compound	space group	case	method	remark	result
zinc-blende cadmium(II) selenide	F-43m	Sn substitutional on Se (Sn(Se)), sublattice concentration 1/16	HSE06 hybrid DFT	-	computed energy gap between occupied and unoccupied states 0.000 eV; M_tot per cell 2 Bohr magnetons; largest on-site spin moment 0.533 Bohr magnetons
(100)-oriented tetragonal CoAu2Zn5 surface	I4/mmm	5.9-Å-thick slab	DFT-LDA	-	electron work function 4.57 eV
InAl4P2As3	I-4m2	Zn substituting for In, 1 in 5	DFT (PBEsol)	-	energy of substitution 0.52 eV
Hf2BC3	Imm2	-	DFT (PBEsol)	-	average volume per atom 9.3 Å³ per atom
SnGe2SiSe8	P2	Ga substituting for Ge (site 2 of 2), 1 in 8	r2SCAN meta-GGA	-	energy of substitution 0.13 eV
BaGa3	-	(10-11) film, about 7 Å thick, with germanium in place of the outermost gallium	r2SCAN meta-GGA	-	average DOS within approximately ±0.2 eV of the Fermi level 0.319 states/eV per atom
(110)-oriented orthorhombic ordered Cd0.5Zn0.5Te surface	Pmc2_1	11.5-Å-thick slab	HSE12	-	E_vac − E_CBM 3.42 eV
rhombohedral Ba3UAgS6	R-3c	Zn substitutional on Ag (Zn(Ag)), sublattice concentration 1/4	r2SCAN meta-GGA	-	M_tot per cell 5 Bohr magnetons; largest on-site spin moment 1.435 Bohr magnetons
Pd7In	-	(100) film, approximately 8 Å thick	HSE06 hybrid DFT	-	computed energy band gap 0.00 eV
Ag3Te	Pm-3m	neutral Te vacancy, 32-atom cell	r2SCAN+SOC	-	average DOS within approximately ±0.4 eV of the Fermi level 0.235 states/eV per atom
Ga12TeSe5S4	P2/m	-	r2SCAN meta-GGA	-	average DOS within approximately ±0.4 eV of the Fermi level 0.303 states/eV per atom
orthorhombic ordered Sn0.375Si0.125Ge0.5C	Fmm2	-	PET-OMat-S (machine-learned potential)	-	shear modulus (VRH average) 117.5 GPa; aggregate Young's modulus Y (VRH) 279.2 GPa; highest zone-center phonon frequency of the computed cell 751.6 1/cm; SiGeC2–SnGeC2 mixing energy (P-4m2 endmembers as reference) 7.799 meV atom⁻¹; polycrystalline Poisson's ratio ν (Hill average) 0.188; estimated Vickers hardness (empirical correlation) 17.74 GPa
BaPd6Si4	P-6m2	-	r2SCAN+SOC	-	average DOS within approximately ±0.4 eV of the Fermi level 0.388 states/eV per atom
(100)-oriented tetragonal BaIrNiSi2 surface	I-4m2	4.0-Å-thick slab	r2SCAN meta-GGA	-	computed energy band gap 0.00 eV
rhombohedral Ti6V7	R-3m	neutral Ti monovacancy (v(Ti)) (14-fold site), 52-atom supercell	DFT-LDA	-	average DOS within approximately ±0.4 eV of the Fermi level 1.776 states/eV per atom
(10-10)-oriented trigonal ScRu3Sn2 surface	P-3m1	7.8-Å-thick slab	PBEsol+DMFT	-	largest long-lived d-shell local moment in the paramagnetic state 0.263 Bohr magnetons; highest instantaneous on-site magnetic moment of the d electrons 1.497 Bohr magnetons; quasiparticle mass enhancement 1.235
Hf2TaSSe5	-	neutral Se monovacancy (V(Se)) (site 1 of 5) in a sheet, 27-atom supercell	BEEF-vdW	doubtful	average DOS within approximately ±0.4 eV of the Fermi level 0.388 states/eV per atom
(10-11)-oriented ilmenite-type calcium metastannate surface	-	9.1-Å-thick slab	DFT (PBEsol)	-	computed minimum direct band gap 2.251 eV
Pb2AsI	R3m	P substituting for As, 1 in 7	r2SCAN+SOC	-	average DOS within approximately ±0.4 eV of the Fermi level 0.110 states/eV per atom
tetragonal titanium trialuminide (TiAl3)	I4/mmm	Nb substitutional on Ti (Nb(Ti)) (site 2 of 2), doped with 25% niobium	r2SCAN meta-GGA	-	average DOS within approximately ±0.4 eV of the Fermi level 0.297 states/eV per atom
MgYAgCu	F-43m	neutral Ag vacancy, 32-atom cell, from the pure elements	DFT-LDA	doubtful: it includes the strain energy of another functional's geometry	E_f 1.14 eV
ordered In0.5Ga0.5N	-	(100) film, approximately 8 Å in thickness, {11-20}-oriented in the parent hexagonal frame, yttrium in place of the outermost indium	DFT (PBEsol)	-	mean nearest-neighbor separation 1.974 Å; thickness between the outermost atoms 7.056 Å; nearest-neighbor distance between a substituted site and the rest of the film 2.149 Å
CaF2	Fm-3m	(311) surface, 4.9 Å film	SG4	-	E_vac − E_CBM 1.21 eV
(001)-oriented monoclinic MgIrO4 surface	P2_1/c	5.0-Å-thick slab	DFT-LDA	doubtful: it includes the strain energy of another functional's geometry	surface energy per unit area 1.69 J/m^2